* amorphous InGaZnO4 (a-InGaZnO4), In atom (bonded to 5 O; to 6 O without the defect; 3.50 Å from the defect) at an O vacancy holding one H (charge -1; as H on metal; the missing O was bonded to 1 In, 2 Ga and 1 Zn; nearest metals Ga at 2.0 Å, Zn at 2.0 Å, Ga at 2.2 Å, In at 2.4 Å and Zn at 3.3 Å): DFT (r2SCAN) (remark: such values missed their lab check, which had only other elements; a learned potential made the glass; it may ionize in a larger cell; metals trap two of the electrons, and in HSE06 such forms are almost never as stable as charge +1) ¹¹⁵In NQCC (C_Q) -220 MHz, asymmetry ηQ of the quadrupole coupling tensor 0.79